Simulation summary

isolated Cu adatom at a close-packed step edge of Rh(100)
functional: transition-state theory on r2SCAN+rVV10 with PBEsol's prefactor
remark: this method missed its lab check on barriers; the program warned about an electronic state; the slab's magnetism may be an artefact
rate per path of descending the step by a hop (25 °C): 0.00017 s⁻¹
rate per path of descending the step by a hop (100 °C): 0.33 s⁻¹
rate per path of descending the step by a hop (250 °C): 1900 s⁻¹
rate per path of descending the step by a hop (400 °C): 220000 s⁻¹

N2H4 adsorbed on Si0.5Ge0.5(100)-(2×1), with one H on each dimer atom, coverage 0.82 per nm², intact
functional: ωB97M-V//r2SCAN+rVV10
remark: not checked against measurements; one random arrangement of the alloy
adsorption energy (negative if bound): -0.36 eV